Crystal  Space group  System  Functional  Remark  Result
M-gadolinium niobate  -  P_O (3-fold site), 1/16 substitution  r2SCAN  doubtful: the run may have ended in a false, metastable or unconverged electronic or spin state  total magnetic moment per cell 29 μ_B
Zr5InPb3  P63/mcm  Sn substituting for In, 1 in 4  r2SCAN  -  DOS near EF (about ±0.4 eV) 0.612 states/eV per atom
AgGaBr2I2  P1  neutral He interstitial, 30-atom cell, from the pure elements  r2SCAN  -  formation enthalpy 0.2 eV
tetragonal Ag2PdY3 (110)  P4/mmm, #123  7.5-Å-thick slab  r2SCAN  -  surface energy γ 1.1 J/m²
In2Al2NAs3  Amm2  -  HSE06  -  DOS near EF (about ±0.4 eV) 0.105 states/eV per atom
La2GaN3  C2/c  Zn substituting for Ga, 1 in 4  r2SCAN  -  total magnetic moment per cell 1 μ_B; maximum site-projected spin moment 0.262 μ_B
orthorhombic CuBSTe  I212121, #24  -  HSE06  -  average volume per atom 18 Å^3/atom
tetragonal In2MgSr2  P4/mbm, #127  -  PET-OMat-S (machine-learned potential)  -  lowest zone-centre optic mode frequency (negative when imaginary) 30.02 cm-1